Calculated properties

HSE run on amorphous Al2O3 on β-Ga2O3(-201), O atom (bonded to 2 Al at 1.76 to 1.78 Å with an angle of 127°; 4.8 Å from the defect's centre; 1.0 Å into the amorphous Al2O3 from the interface) at an O vacancy (charge 0; 1.0 Å into the amorphous Al2O3 from the interface) in a stack (remark: one small model of the interface; the glass has partly ordered) finished: intrinsic-atomic-orbital (IAO) charge of O (ground state) = -0.90 e
GGA-PBEsol run on α-cristobalite SiO2(101) surface with 4.9 single silanol groups per nm², band of the O-H stretch of OH bonded to Hf and Si (one mode per cell) at the reacting site before the step Hf-O-H* + ZnEt2 → Hf-O-ZnEt* + C2H6 (earlier: HfCl4 binds at O-H and loses Cl as HCl, then H2O replaces the grafted group's Cl with OH, releasing HCl (three times)), computational cell 1.6 nm² in area finished: mean length of the stretching bonds = 0.982 Å
PBEsol on HSE06 geometries run on alpha-Al2O3 (R-3c), interstitial Ni, charge +3, spin 1/2, about Ci symmetry, nucleus: O with 4 Al at 1.84 to 1.99 Å, 4.63 Å from the atom with the most spin, mean of 2 alike finished: isotropic ¹⁷O hyperfine coupling a = -1.91 MHz, axial ¹⁷O hyperfine coupling b (A∥ = a + 2b) = -1.14 MHz, quadrupole coupling eQVzz/h of ¹⁷O = 2.22 MHz, net spin on the atom (in its Voronoi cell) = 0.006 electrons
ωB97M-V/C-PCM//B3LYP-D4 run on Si-Si back-bond oxidation of edge SiF2-Si on an H-saturated Si10 cluster mimicking a (100) silicon face, by H2O2 and HF in water, 3 additional explicit water molecules, 1 M preassociated etchant, stepwise oxidation (remark: this method missed its lab check) finished: Gibbs energy of the reactant complex relative to the separated reactants (25 °C) = 31.5 kJ/mol, Gibbs energy of the intermediate relative to the separated reactants (adduct, 25 °C) = 54.1 kJ/mol, Gibbs energy of the second transition state relative to the separated reactants (Si-O forms, Si-Si breaks, O-O breaks and H transfer, 25 °C) = 72.5 kJ/mol, Gibbs energy of the product complex relative to the separated reactants (25 °C) = -505.8 kJ/mol
RPBE//r2SCAN+rVV10 run on (10-10) face of AlN with no preadsorbed species, etch step *AlCl + HCl(g) → *AlCl-Cl + H (on 1 N), where Cl is shared with Al (HCl splitting its H-Cl bond; once the site has reacted with 1 HCl), simulation box with 0.93 nm² in-plane area (remark: not checked against measurements) finished: adsorption energy before reaction (negative if bound) = -0.39 eV
r2SCAN ΔSCF on r2SCAN+rVV10 geometries run on clean (10-10)-oriented GaN surface, C atom (bonded to 3 H and C; C-C 1.52 Å) of intact adsorbed SiH3(NiPr2), surface coverage 1.01 nm⁻² (remark: not checked against measurements; at best metastable, as a reacted form is lower) finished: core-level C 1s binding-energy shift (relative to C bonded to 3 H and C in gaseous SiH3(NiPr2)) = -0.27 eV, initial-state part of the C 1s shift (relative to C bonded to 3 H and C in gaseous SiH3(NiPr2)) = 1.01 eV, final-state (screening) part of the C 1s shift (relative to C bonded to 3 H and C in gaseous SiH3(NiPr2)) = -1.28 eV
r2SCAN with a full core hole run on amorphous InGaZnO4 (a-InGaZnO4), O atom (of a hydroxyl; neighbours In at 2.10 Å (which has 6 O), In at 2.14 Å (5 O); H at 0.995 Å; 1.0 Å from the defect) at interstitial H (charge +1; as a hydroxyl; nearest metals Zn at 2.6 Å, In at 2.6 Å, Ga at 2.6 Å, In at 2.7 Å and Zn at 2.8 Å), smeared by 1 eV, energy axis anchored to the peak position measured for ZnO (remark: such values missed their lab check; a learned potential made the glass; includes a lasting rearrangement of the glass) finished: onset of the O K-edge absorption (where the cross-section reaches 0.25 Mb) = 532.71 eV, centroid of the O K-edge absorption (over 528 to 548 eV) = 539.57 eV, peak energy of the O K-edge absorption (1st of 2 peaks) = 539.3 eV, peak energy of the O K-edge absorption (2nd of 2 peaks) = 547.1 eV
DD-r2SCAN run on wurtzite zinc monoxide, substitutional P impurity at the O site (P_O), total spin moment of 0 μB in the +5 charge state and 1 μB in the +4 charge state, with a metastable structure in the +5 charge state (remark: it has rearranged away from the named sites; the same atoms are lower as another defect; one charge is never the lowest (negative U); an unsure charge correction; such barriers missed their lab check, and real ones can be far lower) finished: classical capture barrier from the configuration-coordinate curves (hole capture at charge +4) = 0.03 eV
optB86b-vdW on r2SCAN geometries run on cubic hafnium(IV) carbide (Fm-3m), Sb diffusion via vacancies, on the C sublattice, in a pair with one C vacancy (remark: the same calculation in r2SCAN missed its lab check) finished: activation energy of diffusion at a fixed vacancy concentration = 3.72 eV
RPBE//r2SCAN+rVV10 run on Si(111):H (one H per top-layer Si), reaction Si-H* + SiH3(NiPr2) → Si-SiH3* + HNiPr2 (ligand exchange on a hydrogen-ended surface), simulation box cross-sectional area: 1.15 nm2 (remark: not checked against measurements; a lower path may exist) finished: activation barrier (largest rise from a minimum to a saddle) = 1.31 eV, reverse barrier (largest rise from a minimum to a saddle) = 1.36 eV
LDA run on antipolar o-ZrO2 (Pbca) with uncompensated V_O on 1.56% of O sites, Zr32O63 cell, energetically most favorable orientation of this phase when held to the polar phase's (111) plane at +2% equibiaxial strain (remark: not checked against measurements) finished: shortest edge of the pseudocubic cell = 5.042 Å, middle edge of the pseudocubic cell = 5.057 Å, longest edge of the pseudocubic cell = 5.253 Å
r2SCAN+rVV10 run on (110)-oriented RuAl with a clean surface, etch step CH3F(g) → CH (on 2 Al and 2 Ru) + F (on 1 Al) + 2 H (each on 1 Al and 2 Ru) (CH3F breaking its C-F bond), periodic surface cell, 1.00 nm² in area (remark: other bonds change too; r2SCAN+rVV10's magnetism here may be an artefact; the saddle may be that of another motion) finished: F-C distance at the transition state (a bond that the reaction breaks) = 1.39 Å, lower bound on the transition state's imaginary frequency = 963 cm-1
ωB97M-V/SMD//B3LYP-D4 with no outer waters run on [Ba(HPO4)(H2O)7] (solvent: water), distorted dodecahedral, singlet, ligand bound by 1 phosphoryl O, protonated at phosphoryl O; ligand, in any protonation state: phosphate finished: HOMO energy = -9.421 eV, LUMO energy (may be a diffuse state) = 0.308 eV, continuum solvation energy = -380.4 kJ/mol, dipole moment = 31.59 D
HSE run on 4H-SiC (P63mc), B on Si's site next to Mg on Si's site, 4H polytype, charge -2, spin 1/2, on the quasi-cubic site of Si and the quasi-cubic site of Si, about C1 symmetry, nucleus: B with 4 C at 1.67 to 1.78 Å, part of the defect, 1.67 Å from the atom with the most spin (remark: in a test radical the isotropic part was over 25% off the all-electron value) finished: isotropic ¹¹B hyperfine coupling a = -21.0 MHz, axial ¹¹B hyperfine coupling b (A∥ = a + 2b) = 1.33 MHz
r2SCAN+rVV10 run on MgF2(110), ligand transfer F* + SiCl(CH3)3 → Cl* + SiF(CH3)3, which hands Cl to a top Mg atom (originally bonded to 5 F), periodic surface cell, 1.58 nm² in area (remark: not checked against measurements; the ligand ends on another atom) finished: reaction energy (from the most strongly bound state found to the separated products) = 1.41 eV
HSE06 ΔSCF on r2SCAN+rVV10 geometries run on pristine p(2×2)-reconstructed Ge(100) with buckled dimers, F atom (in F2S; bonded to S; one of 2 alike) of reacted SF4 (split into F2S (on Ge) and 2 × F (on Ge)), surface coverage 0.78 nm⁻² (remark: its lab check passed, but had no case like this; other products may be lower; less sure, as electrons probably drifted into a level that the hole pulls down) finished: core-level F 1s binding energy (from the vacuum level of the adsorbate-free surface, calibrated to one measured line) = 690.86 eV
r2SCAN+rVV10 run on one Ag adatom on strained Cu(110) (εxx = εyy = +3%) finished: distance to the nearest Cu atom (at the easiest hop's saddle) = 2.47 Å, height above the clean surface's outermost atom (at the easiest hop's saddle) = 1.36 Å, Bader charge (at the easiest hop's saddle) = -0.03 e, magnitude of its Hirshfeld spin moment (at the easiest hop's saddle) = 0.00 μB
GGA-PBEsol run on Nb5 cluster adsorbed on clean TiC(100), unreacted with the surface (remark: the same calculation in r2SCAN+rVV10 missed its lab check) finished: energy of the heaped or upright form less the flat-lying form = 0.58 eV
r2SCAN with HSE06 band edges run on antiferroelectric lead(II) zirconate, Ru interstitial (Ru_i) (remark: a lower state may be missing; a further charge may be stable) finished: highest stable charge = 5 e
r²SCAN run on TaN (P-6m2), interstitial S, S takes a site of N and pushes that atom out, under 1 bar of S2, if no compound forms (remark: not checked against measurements; the small cell strains the interstitial, raising its energy) finished: log10 of the solubility in S atoms per host atom (100 °C) = -88.6, log10 of the solubility in S atoms per host atom (400 °C) = -51.4, log10 of the solubility in S atoms per host atom (800 °C) = -34.0
r²SCAN run on diamond (carbon), Mg–H defect pair (Mg_C–H_i), charge -1, Cs symmetry, local vibrational mode: the 4th highest of 4, mostly of atoms other than the defect's H and Mg (remark: may depend on the cell's size and k-points) finished: harmonic wavenumber = 1374 cm-1
LDA run on CaHfO3 in its perovskite form, epitaxial (110) film, 0% in-plane biaxial strain, P-1 symmetry, axes apc ≤ bpc (remark: the same calculation in r2SCAN+rVV10 missed its lab check; r2SCAN+rVV10 missed a lab check of how strain shifts anatase's soft mode) finished: soft-mode share of the ionic permittivity along a = 0.42, soft-mode share of the ionic permittivity along b = 0.24
r²SCAN run on amorphous In2O3 (a-In2O3), O atom (bonded to 4 In; 2.02 Å from the defect) at interstitial H (charge +1; as a hydroxyl; nearest metals In at 2.4 Å, In at 2.4 Å, In at 2.5 Å, In at 2.7 Å and In at 3.5 Å) (remark: such values missed their lab check; a learned potential made the glass; the structure isn't a minimum in HSE06) finished: quadrupole coupling C_Q of ¹⁷O = 2.03 MHz, field-gradient asymmetry η = 0.45
r²SCAN run on amorphous In-Ga mixed oxide with a molar In-to-Ga ratio of 3:1, O atom (bonded to 4 In; 3.13 Å from the defect) at interstitial H (charge -1; as H on metal; nearest metals In at 1.8 Å, In at 1.9 Å, In at 2.9 Å, In at 3.2 Å and In at 3.3 Å) (remark: such values missed their lab check; a learned potential made the glass; usually not the lowest form at this charge) finished: quadrupole coupling C_Q of ¹⁷O = 3.04 MHz, field-gradient asymmetry η = 0.68
r2SCAN on HSE06 geometries run on baddeleyite (zirconium(IV) oxide), Ge–O defect pair (Ge_Zr–O_i), charge +1, spin 1/2, about C1 symmetry, nucleus: O with 1 O at 1.32 Å, 1 Ge at 1.97 Å and 2 Zr at 2.56 to 2.83 Å, part of the defect, 1.32 Å from the atom with the most spin finished: quadrupole coupling eQVzz/h of ¹⁷O = -12.4 MHz, net spin on the atom (in its Voronoi cell) = 0.421 electrons
G0W0@ωB97X-D3(BJ)//ωB97X-D3(BJ) run on gaseous SiF3(NHMe), name: trifluoro(methylamino)silane finished: binding energy of occupied level 1 (counted from the highest, with levels of like energy grouped) = 10.5 eV, binding energy of occupied level 2 (counted from the highest, with levels of like energy grouped) = 14.1 eV, binding energy of occupied level 3 (counted from the highest, with levels of like energy grouped) = 15.4 eV, binding energy of occupied level 4 (counted from the highest, with levels of like energy grouped) = 15.7 eV, binding energy of occupied level 5 (counted from the highest, with levels of like energy grouped) = 16.0 eV, binding energy of occupied level 6 (counted from the highest, with levels of like energy grouped) = 16.6 eV
r2SCAN+rVV10 run on Ag(111)-supported Fe4 cluster, unreacted with the surface (remark: this method missed its lab check) finished: energy of the heaped or upright form less the flat-lying form = 0.15 eV
LAK on r2SCAN geometries run on amorphous Ga-Zn mixed oxide with a molar Ga-to-Zn ratio of 5:1, Ga atom (bonded to 4 O; 3.04 Å from the defect) at an O vacancy (charge 0; the missing O was bonded to 3 Ga; nearest metals Ga at 1.6 Å, Ga at 1.7 Å, Ga at 2.1 Å, Zn at 2.8 Å and Ga at 3.0 Å) (remark: such values missed their lab check; a learned potential made the glass) finished: quadrupole coupling C_Q of ⁷¹Ga = 17.4 MHz
DD-PBE0 on HSE06 geometries run on anatase titanium(IV) oxide (I41/amd), Al–Y defect pair (Al_Ti–Y_Ti), charge -1, spin 1/2, about Cs symmetry, nucleus: Y with 6 O at 2.12 to 2.34 Å, part of the defect, 2.34 Å from the atom with the most spin (remark: this charge is never the stable one) finished: net spin on the atom (in its Voronoi cell) = -0.001 electrons
r2SCAN+rVV10 run on TiO2-terminated (001) face of tetragonal SrTiO3, bare to begin with, after each of 7.4 O per nm² is replaced by 2 Cl, reaction O(surface) + Cl2(g) → 2 Cl(surface) + 1/2 O2(g), periodic surface cell, 1.21 nm² in area (remark: not checked against measurements; a rebuilt layer, which a real surface needn't reach) finished: mean reaction energy (from zero up to this coverage) = -0.62 eV
r²SCAN run on Ni segregant at the N-terminated Ir(111)/TiN(111) coincidence interface, solute at the most stable interstitial site, one per 1.02 nm², 16:13 coincidence cell, 13.9° rotation, TiN strained by 0.8% and 0.8% (remark: not checked against measurements; an idealized interface, with no sites tried inside the TiN) finished: segregation energy from a substitutional site in bulk Ir (negative if bound) = -0.76 eV
GGA-PBEsol run on diffusion of the pair of substitutional B and a vacancy on Si sites along the coincidence interface of Si-terminated NiSi2(111) with O-terminated α-quartz SiO2(0001), commensurate 7:4 interface supercell, rotated 19.1°, SiO2 strained 2.4%/2.4% (remark: the same calculation in r2SCAN missed its lab check; an idealized interface) finished: segregation energy from the same defect in bulk NiSi2 (negative if bound) = -0.76 eV